First-principles data

HSE06 hybrid DFT run on Fe2VO5 (iron vanadium oxide) (#9) finished: theoretical E_gap = 2.60 eV
r2SCAN+rVV10 run on NaLiHgGe (sodium lithium mercury germanide) (#11), (010) surface finished: vacuum work function = 3.16 eV
r2SCAN+U run on HfTi2O5 (hafnium titanium oxide) (#12) finished: E_form = -3.35 eV per atom
r2SCAN meta-GGA run on divanadium phosphide (#38) finished: G = 99 GPa, modulus of elasticity in tension = 259 GPa
r2SCAN+rVV10 run on FeSnSe3 (P-1) finished: E_form = -0.39 eV per atom
r2SCAN+U+rVV10 run on rhombohedral bismuth ferrite (#161) finished: maximum local magnetic moment = 3.89 μ_B, magnetic polarization J = 0.00 T, energy gain of the FM state over the most stable alternative spin configuration = -218 meV per magnetic atom [expt.: ordered moment 3.7 μB (perovskite, for Fe, neutron diffraction); BiFeO3 (R3c): saturation magnetisation 0.01488 T (film, 298 K, weak ferromagnetism, maximum field 2387 kA/m)]
r2SCAN meta-GGA run on K2Po4Rb2Zr (#129) finished: ρ_calc = 5.22 g/cc, formation energy ΔE_cp relative to the most competing phases = 169 meV/atom, cohesive energy = 2.83 eV per atom, total DOS at the Fermi energy = 0.38 per eV per atom
r2SCAN meta-GGA run on intermetallic CoRu (#194), (10-12) surface finished: surface formation energy = 2.45 J/m²
r2SCAN meta-GGA run on ScSiBO5 (P21/c) finished: total magnetic moment per atom = 0.00 μB per atom
r2SCAN+DMFT at 600 K with a fixed double counting, paramagnetic run on Mn2Fe3Ge (manganese iron germanide) (#194), double counting: fixed, bands: r2scan, kelvin: 600 finished: DMFT-calculated electronic gap of the paramagnet = 0.0 eV, largest screened local moment along one axis from paramagnetic DMFT = 3.45 μ_B, highest DMFT-calculated instantaneous local moment along the quantization axis = 3.64 μ_B
r2SCAN meta-GGA run on CoN2 (Pa-3) finished: theoretical E_gap = 0.00 eV
PBEsol+DMFT at 600 K with a fixed double counting run on Heusler AlCo2Ti, double counting: fixed, bands: pbesol, kelvin: 600 finished: magnetic-ion contribution to the states at the poorer edge of the DMFT gap (0 if there is no gap or a wide band sets it) = 0.00 %